DFT results

| crystal | space group | system | functional | remark | result |
|---|---|---|---|---|---|
| Ca$_2$H$_3$PO$_6$ | P$\bar{6}$2m | - | r2SCAN meta-GGA | without LO-TO splitting | highest-frequency Γ mode without LO–TO splitting 3870 cm-1 |
| TiMg | Pm$\bar{3}$m | - | r2SCAN meta-GGA | - | calculated band gap 0.00 eV |
| AgLiTa$_2$O$_6$ | Cmmm | - | DFT (PBE) | - | largest Ta–ligand distance in the first coordination shell 2.006 Å |
| InAlN$_2$ | P3m1 | biaxially strained by -1.5% in the (0001) plane | DFT-LDA | - | strain-induced change in total energy 6.204 meV/atom; avg. in-plane stress (+ = tension) -5.210 GPa |
| Mg$_4$Zn$_3$O$_7$ | R$\bar{3}$m | - | r2SCAN meta-GGA | - | lattice parameter a 2.992 Å; lattice parameter c 51.34 Å; ρ 5.075 g/cm3; average nearest-neighbor distance 2.111 Å; shortest Zn–X distance (X in the first shell) 2.129 Å; largest Zn–ligand distance in the first coordination shell 2.139 Å |
| MgZnO$_2$ | Cm | Cm ordered phase, 50% dissimilar pairs | MACE-MPA-0 (machine-learned potential) | - | heat of formation -2.17 eV per atom |
| cubic perovskite barium zirconate | - | biaxially strained by +1.5% in the (001) plane | AM05 | - | m$_e$* 0.48 m_0 |
| MnZnSe$_2$ | C2/m | biaxially strained by +2% in the (001) plane | DFT (PBEsol) | - | volume 19.0 A^3/atom |
| Al$_2$PSb | R3m | under an applied pressure of 8 GPa | DFT (PBEsol) | - | minimum optical phonon frequency ω$_{min}$ at the Γ point (imaginary modes negative) 48.88 cm-1 |
| Cs2AgSbCl6 double perovskite | Fm-3m | +5.4% shear strain between [110] and [001] | DFT (PBE) | - | m$_e$* 0.36 m_0 |
| Ge$_2$ZrHfO$_6$ | P4/mmm | - | DFT (PBE) | doubtful | m$_e$* 0.29 m_0 |
| Sn$_5$CdO$_6$ | Pmm2 | biaxially strained by +1% in the (001) plane | PBE+D3(BJ) | doubtful | average DOS within approximately ±0.4 eV of the Fermi level 0.122 states/eV per atom |
| MgCdAl$_4$O$_8$ | F$\bar{4}$3m | - | DFT (PBE) | - | calculated band gap 3.66 eV |
| CsNaMnH$_6$ | F$\bar{4}$3m | - | DFT (PBEsol) | - | total magnetic moment per atom 0.33 Bohr magnetons per atom |
| BaSrHfTiO$_6$ | Pmmm | - | DFT (PBE) | - | largest Hf–ligand distance in the first coordination shell 2.096 Å |
| Sc3InAlN5 | R3m | - | r²SCAN+rVV10 | - | volume 10.9 A^3/atom |
| NbWCN | Pmma | -1.5% biaxial strain in the (001) plane | DFT (PBE) | - | average DOS within approximately ±0.2 eV of the Fermi level 0.230 states/eV per atom; strain-induced change in total energy 10.49 meV/atom; avg. in-plane stress (+ = tension) -11.04 GPa |
| lead titanate | R32 | using the PbSnO$_3$ cell parameters | HSE06 hybrid DFT | - | calculated direct band gap 1.628 eV |
| InGa$_3$Te$_4$ | P3m1 | using the InGa$_3$Se$_4$ cell parameters | PET-OMat-S+D3(BJ) (machine-learned potential) | without LO-TO splitting | highest-frequency Γ mode without LO–TO splitting 316 cm-1 |
| Ti2IrCo2Al | Amm2 | - | DFT (PBEsol) | - | lattice parameter a 3.860 Å; lattice parameter b 3.763 Å; lattice parameter c 10.84 Å; ρ 9.130 g/cm3; average nearest-neighbor distance 2.522 Å; shortest Al–X distance (X in the first shell) 2.585 Å |
| InGa$_2$N$_3$ | P6$_3$mc | - | r2SCAN meta-GGA | - | elastic modulus C$_{33}$ 350.5 GPa; elastic modulus C$_{44}$ 69.86 GPa; Poisson's ratio from the Hill-averaged bulk and shear moduli 0.286; Vickers hardness H$_V$ from an empirical formula 12.82 GPa; longitudinal wave speed c$_L$ in a polycrystal 6.638 km/s; transverse elastic wave velocity in the polycrystal 3.631 km/s |
| h-boron nitride | P6$_3$/mmc | under an applied pressure of 1 GPa | rev-vdW-DF2 | doubtful | hole conductivity effective mass (directional harmonic mean) 0.926 m_0 |
| Sn$_3$GeO$_8$ | Cmmm | - | HSE06@PBE | - | calculated direct band gap 2.301 eV |
| Hg$_2$Cd$_3$S$_4$Se | R3m | - | Stillinger-Weber (force field) | without LO-TO splitting | highest-frequency Γ mode without LO–TO splitting 375 cm-1 |